Computed values

According to rev-vdW-DF2, the reaction SiHCl3* → SiCl3* + H* on Si-terminated Mo3Si(110) precovered with 16.3 O per nm² (1.35 nm² cell) (remark: this method missed its lab check on clean surfaces' barriers; the surface itself rearranges; counts from the reactant's rearranged layer; the top may be too high, as its layer is in a higher form than the reactant's; the search may have missed a lower arrangement of the layer; may include a further rebuilding of the surface; only an estimate, as no saddle converged; it binds differently on the clean surface; the clean surface's value is doubtful) has a transition-state energy relative to that on the clean surface, both referenced to the gas phase of 1.30 eV.
At the PBEsol on HSE06 geometries level, Li_i–C_O in alpha-quartz SiO2 (charge 0, spin 1/2, about C1 symmetry, nucleus: Si with 3 O at 1.60 to 1.66 Å and 1 C at 1.86 Å, part of the defect, 1.86 Å from the atom with the most spin) (remark: the isotropic part lacks core polarization) shows an A_iso(²⁹Si) of 37.5 MHz and an anisotropic part b of the silicon-29 hyperfine interaction (where A∥ = a + 2b) of -1.15 MHz.